First-principles data

We ran r²SCAN (on a learned potential's structures, which DFT didn't relax again where its forces were small, with any size correction from that potential's own relaxations) on BaAl2Te2Se2 [Cccm] and found that its interstitial He migration barrier along the lowest-energy path is 0.78 eV. We ran r²SCAN (on a learned potential's structures, which DFT didn't relax again where its forces were small, with any size correction from that potential's own relaxations) on Ba3AlAs3 [Cmce] and found that its interstitial He migration barrier along the lowest-energy path is 0.55 eV.